Fe2CoNi4 [No. 44] by HSE12s => magnetic moment 1.68 μB per atom
SrPbSn2O6 [No. 121], +1.5% (100) biaxial strain by DFT (PBEsol) => volume 13.6 A^3/atom
PbCd2SSe2 [No. 156] by DFT (r2SCAN) (remark: doubtful: it includes the strain energy of another functional's geometry) => E_form -0.66 eV per atom
Cs2LiCrH6 [No. 164], in the unit cell of Rb2LiCrH6 by mTASK => magnetic moment 0.30 μB per atom
Hf4CdC2As [No. 187] by DFT (PBEsol) => D(E) averaged from about 0.2 eV below to about 0.2 eV above E_F 0.552 states/eV per atom
Mo2CrTaN4 [P-3m1], on the lattice of Mo2CrRuN4 by HSE12s => elastic stiffness constant C33 896.8 GPa, elastic stiffness constant C44 260.2 GPa, ν_H 0.242, aggregate compressional wave velocity V_P 8.284 km s⁻¹, polycrystalline transverse sound velocity 4.833 km s⁻¹, Debye temperature (elastic) 755.9 K
Ga8TeSe4S3 [No. 156], under 2 GPa pressure by rev-vdW-DF2 => volume 23.1 A^3/atom
Na3NO3Se [R3c], on the lattice of Ag3NO3Se by vdW-DF-cx => electron effective mass 0.45 m_0
ilmenite-type ZnSiO3 [R-3] by DFT (PBEsol) => hole effective mass m_h* harmonically averaged over directions 2.213 m_0
Hf4SnS7Se3 [No. 156] by r2SCAN+D3(BJ) => volume 23.3 A^3/atom
Zr4Mo2C3 [No. 156] by PET-OMat-S (machine-learned potential) (remark: without LO-TO splitting) => ω_max(Γ) 558 1/cm
Co3Sb [No. 221] by DFT (PBEsol) => elastic stiffness constant C44 145.7 GPa, ν_H 0.270, aggregate compressional wave velocity V_P 6.144 km s⁻¹, polycrystalline transverse sound velocity 3.446 km s⁻¹, Debye temperature (elastic) 497.9 K